Calculated properties

CuSbSe₂ (copper antimony diselenide) [R3m] by PBE+D3 -> average DOS within approximately ±0.2 eV of the Fermi level 0.423 states/eV per atom
CoNiGeSi [P2₁] by PW91 -> average DOS within approximately ±0.2 eV of the Fermi level 0.447 states/eV per atom
Ni₂Cu₂N [P4/mmm] by PBEsol (remark: doubtful) -> average DOS within approximately ±0.2 eV of the Fermi level 0.662 states/eV per atom, spin polarization ratio near the Fermi energy -32.73 %
Mo2NbN3 [P-6], +1.5% uniaxial strain along [0001] by LDA+SOC -> average DOS within approximately ±0.2 eV of the Fermi level 0.798 states/eV per atom
HfZr₂TiN₄ [Pmm2], +1% (001) biaxial strain by r²SCAN -> average DOS within approximately ±0.2 eV of the Fermi level 0.290 states/eV per atom, total energy per atom referenced to zero strain 3.886 meV per atom, average in-plane stress (σxx + σyy)/2 (tensile > 0) 5.650 GPa
CuInSn2 [P-3m1], on the lattice of AuInSn2 by rev-vdW-DF2 -> average DOS within approximately ±0.2 eV of the Fermi level 0.381 states/eV per atom, mean carrier speed at the Fermi energy 8.860 10⁵ m/s
ScTaSb₂Cl₂ [P2/m], at the lattice parameters of ScTaAs₂Cl₂ by PBE+D3(BJ) -> average DOS within approximately ±0.2 eV of the Fermi level 0.581 states/eV per atom
FeCoPtNi [Pmmm] by LDA -> average DOS within approximately ±0.2 eV of the Fermi level 0.800 states/eV per atom, mean carrier speed at the Fermi energy 3.503 10⁵ m/s, spin polarization ratio near the Fermi energy -39.16 %, maximum local spin moment 2.821 Bohr magnetons
LaCrAsS [P4/nmm] by PBE -> average DOS within approximately ±0.2 eV of the Fermi level 0.228 states/eV per atom, maximum local spin moment 3.050 Bohr magnetons
Mo₂PtAg [Pmm2], uniaxial [010] strain of -3.6%, laterally clamped by revPBE -> average DOS within approximately ±0.2 eV of the Fermi level 0.532 states/eV per atom
B2 CoAl [Pm-3m] by BLYP -> average DOS within approximately ±0.2 eV of the Fermi level 0.404 states/eV per atom, mean carrier speed at the Fermi energy 2.974 10⁵ m/s
LaTiO₂S [P4/mmm] by revPBE -> average DOS within approximately ±0.2 eV of the Fermi level 0.414 states/eV per atom